{"formula": "tausonite (SrTiO3)", "xc": "r²SCAN", "remark": "doubtful", "harmonic mean of the directional hole effective masses [m₀]": 1.156}
{"formula": "γ-CuI", "xc": "PBE+D3(BJ)", "total energy with respect to the P-3m1 structure [meV per atom]": 15.14}